DFT results

wurtzite ZnO, Li_Zn-Vac_Zn complex, charge -2, spin 1/2, about C1 symmetry, nucleus: Zn with 4 O at 1.94 to 1.99 Å, 3.48 Å from the atom with the most spin by r2SCAN on HSE06 geometries => ⁶⁷Zn quadrupolar coupling constant CQ -6.89 MHz, spin-up minus spin-down electron count in the atom's Voronoi cell -0.001 electrons
InGaZnO4 (#10), F_i-H_i complex, Ga and Zn ordered in rows, charge +1, spin 1/2, about C1 symmetry, nucleus: Zn with 4 O at 1.96 to 2.02 Å, 2.02 Å from the atom with the most spin by DD-PBE0 on HSE06 geometries (remark: a lower, rearranged state exists) => ⁶⁷Zn quadrupolar coupling constant CQ 13.8 MHz, spin-up minus spin-down electron count in the atom's Voronoi cell 0.003 electrons